Computed values

When Au2ZnSiTe4 (I-4) is calculated with evGW0@r²SCAN, the calculated E_gap is 0.62 eV.
We ran HSE06 on Bi4SeTe5 (No. 166) (+1.6% uniaxial strain along [1-100], other dimensions held) and found that its calculated E_gap is 0.67 eV.
When Ge2As2O (No. 36) is calculated with PBEsol, the calculated E_gap is 0.49 eV.
When MgNaAgSnS4 (I-4) (+2.4% uniaxial strain along [001]) is calculated with LDA (VWN), the calculated E_gap is 1.31 eV.
We ran HSE06 on Li2Tl2STeSe2 (No. 1) and found that its calculated E_gap is 1.56 eV.
When CsKLi2ZrS4 (P2) is calculated with HSE06, the calculated E_gap is 4.05 eV.
We ran HSE03 on Zr3ZnC (No. 221) and found that its calculated E_gap is 0.00 eV.
We ran HSE06 on GaNbO4 (No. 12) (+3% biaxial strain in the (010) plane) and found that its calculated E_gap is 5.26 eV.
When YLu2F3Br6 (No. 12) (+1% uniaxial strain along [001], other dimensions held) is calculated with HSE06+D3(BJ), the calculated E_gap is 4.85 eV.
When TaWMoRu (F-43m) is calculated with AM05, the calculated E_gap is 0.00 eV.
When Ta2Li (No. 11) is calculated with LDA, the calculated E_gap is 0.00 eV.
Experimentally, Al0.2Ga0.8Sb (alloy, F-43m) has a band gap of 0.94 eV (300 K, cast ingot, p-type 8.6e17 to 2.8e18 cm-3, optical). When Ga4AlSb5 (No. 44) is calculated with MN15-L, the calculated E_gap is 0.94 eV.
When HgZn3SeTeS2 (No. 25) is calculated with PBEsol (remark: doubtful: the gap is so narrow that the bands may be crossed or inverted), the calculated E_gap is 0.06 eV.
We ran PBEsol+DMFT on Hf2TiSe3Te3 (No. 156) (at 0.5 GPa) and found that its calculated E_gap is 0.00 eV.
We ran HISS+SOC on Ba2LuNbO6 (No. 225) and found that its calculated E_gap is 5.36 eV.
Experimentally, unstrained PtAl2 (Fm-3m) has a band gap of 0 eV (a metal, no gap). When fluorite-type PtAl2 (No. 225) (-3.6% uniaxial strain along [001]) is calculated with OFR2, the calculated E_gap is 0.00 eV.
When Cu2CdGeSeTe3 (No. 8) (-1.5% biaxial strain in the (001) plane) is calculated with HSE03+SOC, the calculated E_gap is 0.33 eV.
When KYF4 (No. 123) is calculated with GW (G₀W₀@r²SCAN), the calculated E_gap is 10.16 eV.
Measurements on ZrSSe (P-3m1) find a band gap of 1.46 eV (single crystal, n-type, approximate). We ran GW (G₀W₀@PBE) on ZrSSe (No. 11) (-0.75% biaxial strain in the (100) plane) and found that its calculated E_gap is 1.22 eV.
When CsKPdO2 (No. 12) (on the lattice of KRbPdO2) is calculated with M08-HX, the calculated E_gap is 6.53 eV.
When ScSnSbTe4 (No. 160) (-1% uniaxial strain along [0001]) is calculated with HSE06, the calculated E_gap is 0.59 eV.
When Pb3Sc4O9 (No. 148) is calculated with LDA, the calculated E_gap is 2.25 eV.
When Al3SbS4Se2 (No. 8) is calculated with r²SCAN, the calculated E_gap is 2.23 eV.
We ran HSE06 on In4GaP2Sb3 (R3m) (-1% biaxial strain in the (0001) plane) and found that its calculated E_gap is 0.00 eV.
We ran HSE06 on Cs2NaRhCl6 (No. 225) and found that its calculated E_gap is 3.06 eV.
We ran AM05 on BaP (No. 71) and found that its calculated E_gap is 0.40 eV.
When Mg2InRu3Ir3Sn3 (Imm2) is calculated with HISS, the calculated E_gap is 0.00 eV.
We ran HSE06 on NaSr2LaSe4 (P2/m) and found that its calculated E_gap is 2.28 eV.
We ran AM05 on Ti2Ru3AgAl2 (No. 119) and found that its calculated E_gap is 0.00 eV.
We ran r²SCAN+SOC on BaPtPb3 (No. 107) and found that its calculated E_gap is 0.00 eV.
We ran GW (G₀W₀@HSE06) on Mg6SSe5 (No. 12) and found that its calculated E_gap is 3.38 eV.
We ran r²SCAN+SOC on ZrTiW4Mo6 (No. 12) and found that its calculated E_gap is 0.00 eV.